Calculated properties

PBE0-D3(BJ)/SMD//B3LYP-D4 run on reaction SiH(SiH3)2-SiH3 + OH⁻ (Si-Si cleavage, aqueous, Si cluster model), 3 extra explicit H2O, [etchant] = 1 M, associative pathway (remark: this method missed its lab check) finished: Gibbs energy of the product complex relative to the separated reactants (25 °C) = -40.4 kJ/mol
DFT-LDA run on layered h-Al0.67Sc0.33N (constrained flat) with 18.8 cat.% Ca and charge-compensating nitrogen vacancies (6.25% of N sites), 0 GPa, Al23Sc16Ca9N45 quasirandom supercell, single configuration (remark: not checked against measurements) finished: lattice constant a = 3.514 Å, lattice constant c = 4.415 Å
r²SCAN+rVV10 run on 4H-SiC(0001) surface with each topmost Si atom terminated by one F atom, etch step (*C)3SiF + H(g) → Si-H-C, with the radical bridging the two atoms whose bond has parted (H• breaking the Si-C back bond, from the C side), computational cell spanning 0.98 nm² in the surface plane (remark: on the hexagonally stacked one of this polytype's two terraces) finished: change in the cell's outward dipole (after the step, with any gaseous product gone, from the surface before the step) = 0.09 e Å
RPBE on r²SCAN geometries run on substitutional Al on the Nb site in amorphous NbN, site-averaged (remark: not checked against measurements; a learned potential made the glass) finished: substitution energy (against bulk Al and bulk Nb) = 0.93 eV
ωB97M(2)//PBE0-D3(BJ) run on the gas-phase reaction Si(NH2)(NMe2)3 → Si(NMe2)3 + NH2 (remark: not checked against measurements) finished: bond dissociation enthalpy at 298 K = 469.7 kJ/mol
DFT-LDA run on perovskite BaTiO3 with 1 Ba for Ti and 1 O vacancy in 8 formula units, lowest arrangement found, stress-free, space group Cm, pseudocubic axes a ≤ b ≤ c (remark: the same calculation in PBEsol on the r2SCAN+rVV10 structure missed its lab check; its symmetry isn't settled) finished: optical permittivity along a = 5.05, optical permittivity along b = 5.05, optical permittivity along c = 4.75
scalar-relativistic r²SCAN run on single gas-phase pair of neutral Ge and Y atoms, collision: head-on, energy: CM frame, electronic state: lowest found (remark: not checked against measurements) finished: distance of closest approach (at 1 eV) = 1.926 Å, distance of closest approach (at 3 eV) = 1.825 Å, distance of closest approach (at 10 eV) = 1.624 Å, distance of closest approach (at 30 eV) = 1.382 Å, distance of closest approach (at 100 eV) = 1.095 Å, distance of closest approach (at 300 eV) = 0.840 Å
PBEsol + transition-state theory with r²SCAN vibrations run on ZrSi in Cmcm, Si on Zr's site paired with one Zr vacancy (remark: the same calculation in r2SCAN missed its lab check on diffusion in compounds; a lower path may exist) finished: log10 of the defect's own diffusion coefficient in cm²/s at 300 °C (along a) = -26.2
rev-vdW-DF2 on r²SCAN+rVV10 geometries run on normal-density SiO2 continuous random network generated by bond switching, one Ar atom, min.-energy site, 1 cell, d(center–nearest atom) = 3.25 Å in pristine glass, min. contact d(Ar···O) = 3.27 Å (remark: not checked against measurements; the glass is a bond-switching model) finished: solution energy (from the free gas, negative if bound) = -0.25 eV
r²SCAN + SOC run on LaNiSn in Pnma, r2SCAN-relaxed structure, b < c < a finished: product ρλ of resistivity and mean free path (constant mean free path, along a) = 19.1 ×10⁻¹⁶ Ω m², product ρλ of resistivity and mean free path (constant mean free path, along b) = 21.9 ×10⁻¹⁶ Ω m², product ρλ of resistivity and mean free path (constant mean free path, along c) = 31.7 ×10⁻¹⁶ Ω m², product ρλ of resistivity and mean free path (constant mean free path, from the conductivity's mean over directions) = 23.2 ×10⁻¹⁶ Ω m²
transition-state theory on r²SCAN+rVV10 run on a single Mo adatom on Ru(0001) with a quarter monolayer of S (remark: not checked against measurements; the added element's arrangement is assumed; the prefactor is assumed, and may be tenfold off) finished: rate per path of hopping in the easiest direction (25 °C) = 0.00071 s⁻¹, rate per path of hopping in the easiest direction (100 °C) = 1.4 s⁻¹, rate per path of hopping in the easiest direction (250 °C) = 9000 s⁻¹, rate per path of hopping in the easiest direction (400 °C) = 1.2e+06 s⁻¹
HISS run on O_i in a-Ga2O3, at a site where it rests at charge 0 as a peroxide ion, with O bonded to Ga at 2.14 Å, Ga at 2.16 Å, and O bonded to Ga at 1.84 Å (remark: a learned potential made the glass; not checked against measurements, and a related check on crystals missed; one site in one model) finished: transition level below conduction band (0/-2) = 2.19 eV, transition level above valence band (0/-2) = 2.49 eV
CCSD(T)//ωB97X-D3(BJ) run on gas-phase dissociative ionization e⁻ + AlMe2Br → AlMe2 + Br⁺ + 2 e⁻ (remark: not checked against measurements) finished: thermochemical threshold energy at 0 K = 16.24 eV
DFT-LDA run on wurtzite GaN co-doped with Mg (8.33% of cation sites) and Si (8.33% of cation sites), (0001) growth plane, 0% biaxial strain, disorder represented by a single quasi-random Ga40Mg4Si4N48 supercell (remark: not checked against measurements) finished: electromechanical coupling kt² = 1.9 %
HSE06 hybrid DFT run on CaF2 in Fm-3m, yttrium substituting for calcium (Y_Ca), minimum-energy configuration at every charge state (remark: not checked against measurements) finished: relaxation volume (charge +1, Fermi level at the valence band top) = -0.5 Å³, relaxation volume (charge +1, Fermi level at the conduction band bottom) = 11.7 Å³, slope of the formation energy with tensile biaxial strain in the (001) plane (charge +1, Fermi level at the valence band top) = 4 meV/%, slope of the formation energy with tensile strain under uniaxial stress along [110] (charge +1, Fermi level at the valence band top) = 1 meV/%
r²SCAN ΔSCF run on InGaZnO4 quenched into the amorphous state at 3 K ps⁻¹, Ga atom (with a share of the trapped electrons; neighbours O at 1.88, 1.93 and 1.94 Å; nearest metal Zn at 2.40 Å; 1.53 Å from the defect) at an O vacancy holding one H (charge -1; as H on metal; the missing O was bonded to 2 In and 1 Zn; nearest metals Zn at 1.4 Å, Ga at 1.5 Å, In at 2.4 Å, Zn at 2.9 Å and Zn at 3.5 Å) (remark: not checked against measurements; a learned potential made the glass; metals trap two of the electrons, and in HSE06 such forms are almost never as stable as charge +1; without the cell's charged background, about 0.2 eV higher per unit of positive charge) finished: core-level Ga 2p binding-energy shift (relative to its element's mean in the defect-free film) = -0.37 eV
r²SCAN ΔSCF on r²SCAN+rVV10 geometries run on bare Si(100) in the p(2×2) buckled-dimer reconstruction, surface Si atom (bonded to 3 Si, and to C of the adsorbate; 0.3 Å below the adsorbate-free surface's top heavy atom; one of 2 alike) beside intact adsorbed aniline, at a coverage of 0.85/nm² finished: core-level Si 2p3/2 binding energy (from the vacuum level of the adsorbate-free surface, calibrated to one measured line) = 104.42 eV, core-level Si 2p3/2 binding-energy shift (relative to the substrate's own line) = 0.18 eV, initial-state part of the Si 2p3/2 shift (relative to the substrate's own line) = 0.09 eV, final-state (screening) part of the Si 2p3/2 shift (relative to the substrate's own line) = 0.09 eV
rev-vdW-DF2//r²SCAN+rVV10 run on a-Al2O3 slab with 7.2 surface OH per nm², reaction Si2H6 → SiH2(SiH3)* + H*, cell footprint 1.11 nm² (remark: r2SCAN+rVV10 missed its lab check on barriers; a lower path may exist; includes a surface proton's move; one patch of a glass that a learned potential made; the saddle may be that of another motion; the slab has a lower form) finished: activation barrier (from the adsorbed state) = 1.43 eV
HSE06 on r²SCAN geometries run on non-crystalline In–Ga–Zn oxide with [In]:[Ga]:[Zn] = 3:1:2, O atom (bonded to 3 In and 1 Ga; 3.35 Å from the defect) at an O vacancy (charge +2; the missing O was bonded to 3 In and 1 Zn; nearest metals In at 2.4 Å, In at 2.4 Å, In at 2.4 Å, Zn at 2.9 Å and In at 3.2 Å) (remark: such values missed their lab check; a learned potential made the glass) finished: quadrupole coupling C_Q of ¹⁷O = -1.68 MHz
r2SCAN meta-GGA run on Sc segregant at the Σ11 (113)[1-10] STGB in fcc Ir, one segregated atom for every 0.86 nm² of boundary (remark: this method missed its lab check) finished: segregation energy from a substitutional site in bulk Ir (negative if bound) (most stable site) = -0.28 eV
PBEsol with a finer k-mesh on r²SCAN+rVV10 geometries run on zero-bias MIM junction of FE Hf0.5Zr0.5O2(111) (Pca2_1) with Ru(0001) on both sides, 6 cation planes thick, ordered alloy, hcp Ru strained to fit the film, abrupt single-domain model, polarization counted from cubic fluorite, with 1/2 O removed and 1/2 F added for each outermost cation at its top interface, polarized away from the top interface (remark: not checked against measurements; includes any change in the interface's reconstruction) finished: energy change from the stoichiometric interface (relative to O2 and F2 at 0 K, uncorrected) = 0.05 eV per O replaced
HSE06 on r²SCAN+rVV10 geometries run on vacuum-separated HfO2 (001) slab containing 3 cation planes and constructed from the tetragonal structure (space group P42/nmc), 3.6 x 3.6 x 5.2 Å reference cell for hkl, uncovered surfaces, symmetry kept fixed (remark: not checked against measurements; keeps its phase only while its symmetry is held; the k-mesh can miss a band edge) finished: electron affinity (from the bulk band edge, mean of both faces) = 2.55 eV
r2SCAN meta-GGA run on V in Im-3m, hydrogen at an interstitial site (H_i), H at its preferred site, with 4 V in its coordination shell (remark: run without spin, though r2SCAN would give the crystal moments) finished: shortest H-V distance = 1.76 Å, distance of H from the nearest ideal V site = 1.67 Å
LDA on r²SCAN+rVV10 geometries run on self-supporting (101)-cut sheet of tetragonal anatase (I41/amd) TiO2 made up of 4 layers of cations, (2×1) cell, 2 H2O(ads)/39 Å² on each side (remark: not checked against measurements; sensitive to the arrangement of H) finished: magnitude of the difference between its faces' vacuum levels = 0.01 eV